DFT results

With HSE, we obtain for P replacing Mg in ordered Mg₀.₂₅Zn₀.₇₅Se (P-43m, no. 215) (ordered compound, μi set to the pure elements) (remark: not checked against measurements) a defect formation energy ΔHD,q (q = -1, EF = EV) of 7.30 eV.
Calculations on an O atom (bonded to 4 In; 3.43 Å from the defect) at an O vacancy (charge +2; the missing O was bonded to 4 In; nearest metals In at 2.1 Å, In at 2.2 Å, In at 2.4 Å, In at 2.6 Å and In at 3.5 Å) in amorphous In-Ga oxide (In:Ga = 3:1) with HSE06 on r2SCAN geometries (remark: such values missed their lab check; a learned potential made the glass; the structure isn't a minimum in HSE06) yield an electric quadrupole coupling constant C_Q of the O-17 nucleus of -2.33 MHz.
With HSE06-D3(BJ) on r2SCAN+rVV10 geometries, we obtain for a bilayer of GaSe-type Ga2SSe (S-Ga-Ga-Se from the bottom) in AbbA BccB stacking (anion positions in capital letters, lowest atomic plane first) (remark: not checked against measurements) an out-of-plane potential difference (top minus bottom, in vacuum) of 412.4 mV.
Calculations on the Si–Si cleavage step in silicon wet etching by aqueous HF with H₃O⁺ (cluster model SiF₃-SiH₃) (1 M pre-complexed etchant, +3 explicit H2O, associative route) with r2SCAN-D4/SMD//B3LYP-D4 (remark: this method missed its lab check) yield a complexation free energy at 25 °C (reactant complex minus separated reactants) of 27.0 kJ mol⁻¹, a Gibbs free energy of the first transition state (Si-F bond formation and H transfer) relative to the separated reactants at 25 °C of 36.5 kJ mol⁻¹, a free energy of the adduct intermediate relative to the isolated reactants at 25 °C of 39.6 kJ mol⁻¹, a free energy of the second transition state (Si–Si bond breaking with hydrogen transfer) with respect to the isolated reactants at 25 °C of 130.1 kJ mol⁻¹ and a Gibbs free energy of the product complex relative to the separated reactants at 25 °C of -75.9 kJ mol⁻¹.